DFT results

| Crystal | Symmetry | Method | Conduction-band effective mass [m_0] |
|---|---|---|---|
| monoclinic KC2O2 | C2/m, monoclinic | DFT-PBEsol | 3.94 |
| rhombohedral ordered Sn0.125Si0.875C | R3m, rhombohedral | DFT (r2SCAN) | 0.48 |
| trigonal AgLaSeS | P3m1, trigonal | DFT (r2SCAN) | 0.49 |
| orthorhombic ordered Mg0.5Cd0.5O | Pmmn, orthorhombic | DFT (r2SCAN) | 0.25 |